LiAg2SbS4 [I-4], -0.5% uniaxial strain along [110]
functional: PBEsol
elastic strain energy: 0.082 meV per atom
uniaxial stress (tension positive): -0.231 GPa

LaY3Pd4O10 [Pm], +2.4% biaxial strain in the (001) plane, other dimensions held
functional: PET-MAD-S 1.6 (machine-learned potential)
elastic strain energy: 15.77 meV per atom
average in-plane normal stress (+ tensile, − compressive): 7.691 GPa